Computed values

clean TiN(100), recoil ejection of N from the surface, 0.71 nm² slab at 0 K, outermost N launched along the outward normal, 5 bonds to substrate Ti by r2SCAN meta-GGA → mean length of its N-Ti bonds to the surface (before the kick) 2.13 Å, Bader charge of the kicked N (before the kick) -1.74 e, mean Bader charge of the Ti bonded to it (before the kick) 1.76 e